{"formula": "PO2", "sg": "P21/c, No. 14", "xc": "rev-vdW-DF2", "average electron effective mass [m_e]": 0.87}
{"formula": "Cs5AuO2Se", "sg": "P4/mmm", "xc": "MVS", "average electron effective mass [m_e]": 1.03}
{"formula": "TlBiF6", "sg": "Fm-3m, No. 225", "case": "uniaxial strain ∥ [001]: -1.2%", "xc": "r2SCAN meta-GGA", "average electron effective mass [m_e]": 0.43}
{"formula": "TaK3SeTe3", "sg": "Cmc21, No. 36", "case": "Cm-type order, 39% pairs of dissimilar atoms", "xc": "r2SCAN meta-GGA", "average electron effective mass [m_e]": 0.96}
{"formula": "AlGaP2Te4Se4", "sg": "P1", "case": "-0.5% uniaxial strain along [100]", "xc": "TASK", "average electron effective mass [m_e]": 0.69}
{"formula": "Cs2H2SSe", "sg": "P-1, No. 2", "xc": "MGGAC", "remark": "doubtful", "average electron effective mass [m_e]": 0.58}
{"formula": "CIN", "sg": "Pmmn, No. 59", "xc": "DFT-LDA", "average electron effective mass [m_e]": 1.19}
{"formula": "InScY2Na4Se8", "sg": "C2/m, No. 12", "xc": "DFT (PBEsol)", "average electron effective mass [m_e]": 0.16}
{"formula": "TaNaO2", "sg": "P63/mmc, No. 194", "xc": "DFT (PBEsol)", "average electron effective mass [m_e]": 3.08}
{"formula": "hydrogen bromide phase III", "sg": "Cmc21, No. 36", "xc": "r2SCAN+D3(BJ)", "average electron effective mass [m_e]": 0.39}
{"formula": "CaSrNI", "sg": "P63mc, No. 186", "xc": "DFT (PBEsol)", "average electron effective mass [m_e]": 0.64}
{"formula": "COSe", "sg": "R3m, No. 160", "case": "P = 2 GPa", "xc": "TASK", "remark": "doubtful", "average electron effective mass [m_e]": 1.67}
{"formula": "Ta3NbO10", "sg": "Cm", "xc": "DFT (PBEsol)", "remark": "doubtful", "average electron effective mass [m_e]": 0.42}
{"formula": "dolomite CaMgC2O6", "sg": "R-3", "case": "-0.8% uniaxial strain along [11-20]", "xc": "r2SCAN meta-GGA", "remark": "doubtful: two programs disagree under PBEsol", "average electron effective mass [m_e]": 1.66}
{"formula": "Sr2LiAuO4", "sg": "P4/mmm", "xc": "DFT-LDA", "average electron effective mass [m_e]": 1.13}
{"formula": "AlIn5P5As", "sg": "P3m1, No. 156", "case": "at the lattice parameters of Ga5AlP5As", "xc": "r2SCAN meta-GGA", "average electron effective mass [m_e]": 0.37}
{"formula": "C6H5I2N", "sg": "P212121, No. 19", "case": "biaxially strained by +1% in the (010) plane", "xc": "r2SCAN+D3(BJ)-ATM", "average electron effective mass [m_e]": 1.84}
{"formula": "21H-silicon carbide", "sg": "P3m1, No. 156", "experiment": "SiC (phase not stated): electron mass = 0.6 m_e", "xc": "PBEsol+D3(BJ)", "average electron effective mass [m_e]": 0.48}
{"formula": "magnesium germanium phosphide", "sg": "I-42d, No. 122", "case": "biaxially strained by +2% in the (001) plane", "xc": "DFT (PBEsol)", "average electron effective mass [m_e]": 0.36}
{"formula": "HfSn4Se10", "sg": "P-3m1", "case": "+1.5% biaxial strain in the (0001) plane, other dimensions held", "xc": "rev-vdW-DF2", "average electron effective mass [m_e]": 0.41}
{"formula": "AlSiO3", "sg": "P-31m", "xc": "AM05", "average electron effective mass [m_e]": 1.07}
{"formula": "C22I14", "sg": "C2/m", "xc": "rVV10", "average electron effective mass [m_e]": 0.84}
{"formula": "sodium bismuth sulfide", "sg": "Cmmm, No. 65", "xc": "PBEsol+D3(BJ)", "average electron effective mass [m_e]": 0.13}
{"formula": "SnPbMg2Se4", "sg": "P2/m, No. 10", "xc": "r2SCAN meta-GGA", "remark": "doubtful", "average electron effective mass [m_e]": 0.36}
{"formula": "silicon dioxide", "sg": "Cc, No. 9", "case": "[010]–[001] shear strain: +4.5%", "experiment": "SiO2 (amorphous): electron mass = 0.5 m_e (film, tunnelling effective mass, thermally grown thin oxide, Fowler-Nordheim tunnelling)", "xc": "HLE17", "average electron effective mass [m_e]": 0.60}
{"formula": "C12H4F4Cl2Se2", "sg": "P-1, No. 2", "case": "uniaxial strain ∥ [010]: -0.5%", "xc": "HSE06+D3", "remark": "doubtful", "average electron effective mass [m_e]": 3.41}
{"formula": "GeH3BrClF", "sg": "Pnma", "xc": "DFT-LDA", "remark": "doubtful: the result may have an error that comes from the set-up or the analysis", "average electron effective mass [m_e]": 2.58}
{"formula": "KFr3Br4", "sg": "Cmmm, No. 65", "case": "+3% axial strain along [010] at fixed cross-section", "xc": "HSE06 hybrid DFT", "average electron effective mass [m_e]": 0.36}
{"formula": "CHF3", "sg": "P63, No. 173", "case": "P = 8 GPa", "xc": "HSE06+D3", "remark": "doubtful: two programs disagree under rVV10", "average electron effective mass [m_e]": 3.30}
{"formula": "gallium antimonate", "sg": "Pnc2, No. 30", "xc": "MS2", "remark": "doubtful", "average electron effective mass [m_e]": 0.21}
{"formula": "Pb2CaTe3", "sg": "Immm, No. 71", "case": "uniaxial strain ∥ [010]: -0.5%", "xc": "BLYP", "average electron effective mass [m_e]": 0.17}
{"formula": "Ag2ScNaCl6", "sg": "R3, No. 146", "case": "P = 1.5 GPa", "xc": "HSE06 hybrid DFT", "remark": "doubtful", "average electron effective mass [m_e]": 2.45}